DFT results

We ran r²SCAN on HSE06 geometries on a C-on-N substitution in zinc-blende boron nitride (charge 0, spin 1/2, about C3v symmetry, nucleus: B with 3 N at 1.53 to 1.54 Å and 1 C at 1.74 Å, 1.74 Å from the atom with the most spin) and found that its ¹¹B quadrupolar coupling constant CQ is 1.01 MHz and its net unpaired spin inside the atomic Voronoi polyhedron is 0.140 electrons.
When the complex formed by a B-on-C substitution and a B-on-C substitution in 4H-carborundum (4H polytype, charge +1, spin 1/2, on the quasi-cubic site of C and the quasi-cubic site of C, about C1 symmetry, nucleus: B with 4 Si at 1.94 to 2.12 Å, part of the defect, 2.68 Å from the atom with the most spin) is calculated with r²SCAN on HSE06 geometries (remark: probably depends on the cell's size), the ¹¹B quadrupolar coupling constant CQ is 2.72 MHz and the net unpaired spin inside the atomic Voronoi polyhedron is 0.082 electrons.
When the complex formed by a B-on-Si substitution and a C-on-Si substitution in alpha-quartz silicon dioxide (charge 0, spin 1/2, about C1 symmetry, nucleus: B with 3 O at 1.36 to 1.37 Å, part of the defect, 3.97 Å from the atom with the most spin) is calculated with DFT-HSE06, the ¹¹B quadrupolar coupling constant CQ is 3.36 MHz, the nuclear quadrupole coupling asymmetry η is 0.09 and the net unpaired spin inside the atomic Voronoi polyhedron is 0.000 electrons.
We ran DFT-HSE06 on a B-on-Si substitution in β-trisilicon tetranitride [P63/m] (charge 0, spin 1/2, about Cs symmetry, nucleus: B with 4 N at 1.57 to 1.74 Å, part of the defect, 1.74 Å from the atom with the most spin) and found that its ¹¹B quadrupolar coupling constant CQ is 1.25 MHz, its nuclear quadrupole coupling asymmetry η is 0.00, its net unpaired spin inside the atomic Voronoi polyhedron is -0.011 electrons, its local s-channel spin population (PAW-sphere projection) is -0.003 electrons and its Np↑ − Np↓ in the atom's PAW sphere is -0.011 electrons.
When B in an interstitial position in zinc-blende SiGe (an ordered alloy, charge 0, spin 1/2, about Cs symmetry, nucleus: B with 2 Si at 1.95 to 1.96 Å and 1 Ge at 1.98 Å, part of the defect, 1.98 Å from the atom with the most spin) is calculated with DFT-HSE06 (remark: this charge is never the stable one), the ¹¹B quadrupolar coupling constant CQ is 4.75 MHz, the nuclear quadrupole coupling asymmetry η is 0.08, the net unpaired spin inside the atomic Voronoi polyhedron is 0.015 electrons and the Np↑ − Np↓ in the atom's PAW sphere is 0.005 electrons.
We ran DFT-HSE06 on a B-on-Hf substitution in m-hafnium dioxide (charge 0, spin 1/2, about C1 symmetry, nucleus: B with 3 O at 1.37 to 1.40 Å and 1 Hf at 2.54 Å, part of the defect, 3.39 Å from the atom with the most spin) and found that its ¹¹B quadrupolar coupling constant CQ is 3.46 MHz, its nuclear quadrupole coupling asymmetry η is 0.13 and its net unpaired spin inside the atomic Voronoi polyhedron is 0.000 electrons.
When the complex formed by a B-on-Si substitution and a missing O atom in disilicon dinitride oxide [Cmc21] (charge 0, spin 1/2, about C1 symmetry, nucleus: B with 3 N at 1.47 to 1.48 Å, part of the defect, 3.75 Å from the atom with the most spin) is calculated with r²SCAN on HSE06 geometries, the ¹¹B quadrupolar coupling constant CQ is 3.32 MHz and the net unpaired spin inside the atomic Voronoi polyhedron is 0.022 electrons.